Calculated properties

Crystal, Space group, System, Functional, Remark, Result
bulk BAs (F-43m) in which Zn substitutes for 3.12% of the B (N_Zn = 1.1×10²¹ cm⁻³), -, "neutral dopants in a periodic supercell, undoped r2SCAN lattice parameters, without SOC", TASK on r2SCAN geometries, the same calculation in HSE06 missed its lab check, computed change in the band gap on doping (between the host-like band edges) -0.167 eV
monoclinic zirconium(IV) oxide, P21/c, "Cl-on-O substitution paired with a Ca-on-Zr substitution (Cl_O–Ca_Zr), charge 0, spin 1/2, on the O site with 3 Zr at a mean 2.09 Å, about C1 symmetry, nucleus: O with 3 Zr at 2.06 to 2.18 Å, 2.44 Å from the atom with the most spin", PBEsol on HSE06 geometries, this charge is never the stable one, isotropic ¹⁷O hyperfine coupling a -16.6 MHz; axial ¹⁷O hyperfine coupling b (A∥ = a + 2b) -18.7 MHz; net spin on the atom (in its Voronoi cell) 0.118 electrons
an O vacancy near the interface of amorphous ZrO2 on amorphous Al2O3, -, 0.1 Å into the amorphous Al2O3 from interface 1, TASK, one site in one model; one charge is only metastable; the defect moves or rebonds away from this site; the same calculation in HSE06 missed its lab check, transition level above valence band of amorphous ZrO2 (+1/-1) 4.73 eV
PtAl2, Fm-3m, "fluorite-type structure, in uniaxial strain normal to (110), lateral lattice held", DFT (r2SCAN), past the first instability in r2SCAN, strain energy (at 18% tensile strain) 287.9 meV/atom; strain energy (at 21% tensile strain) 369.5 meV/atom; strain energy (at 24% tensile strain) 452.7 meV/atom; strain energy (at 27% tensile strain) 534.9 meV/atom
"amorphous Si2N2O with 1.7 NH2, 3.4 OH and 3.4 NH per nm²", -, "recoil ejection of O from the surface, kick along the outward normal to the O atom, which has 2 O-Si bonds to the surface and lies 2.79 Å below the highest atom, 1.18 nm² cell at 0 K", HSE06 on r2SCAN geometries, not checked against measurements; a learned potential made the glass, frozen-atom removal energy (to take neutral O far away with every atom frozen) 9.32 eV
amorphous indium zinc oxide with an atomic In:Zn ratio of 1:3, -, "O atom (neighbours Zn at 2.01 Å (which has 4 O), Zn at 2.02 Å (4 O), In at 2.17 Å (5 O), In at 2.36 Å (5 O); 2.58 Å from the defect) at an O vacancy (charge +2; the missing O was bonded to 2 In and 2 Zn; nearest metals In at 2.4 Å, In at 2.5 Å, Zn at 2.5 Å, Zn at 2.9 Å and Zn at 2.9 Å), smeared by 1 eV, energy axis anchored to the peak position measured for ZnO", r2SCAN with half a core hole, such values missed their lab check; a learned potential made the glass, onset of the O K-edge absorption (where the cross-section reaches 0.25 Mb) 531.33 eV; centroid of the O K-edge absorption (over 528 to 548 eV) 538.07 eV; peak energy of the O K-edge absorption (1st of 3 peaks) 534.2 eV; peak energy of the O K-edge absorption (2nd of 3 peaks) 537.1 eV; peak energy of the O K-edge absorption (3rd of 3 peaks) 543.8 eV
the gas-phase ligand exchange CoCl2 + SiH(CH3)3 → CoHCl + SiCl(CH3)3, -, -, ωB97M-V//ωB97X-D3(BJ), not checked against measurements, reaction enthalpy at 298 K 40.1 kJ/mol; Gibbs energy of reaction at 100 °C and 1 bar 38.0 kJ/mol; Gibbs energy of reaction at 200 °C and 1 bar 36.7 kJ/mol; Gibbs energy of reaction at 300 °C and 1 bar 35.1 kJ/mol; Gibbs energy of reaction at 400 °C and 1 bar 33.4 kJ/mol
bixbyite diindium trioxide, -, "Os-on-In substitution (Os_In), at the In site with 6 O neighbors (average distance 2.19 Å), spin moment 2 μB in the +3 charge state and 3 μB in the +2 charge state, with the +2 charge state in a metastable structure", HISS, -, mass-weighted displacement ΔQ between the charge states (+3/+2) 2.59 amu^½ Å; largest displacement of an atom between the charge states (+3/+2) 0.16 Å